Crystal; Symmetry; Method; net magnetization [μB/atom]
WReSe4; P-6m2; PBE+D3(BJ); 0.06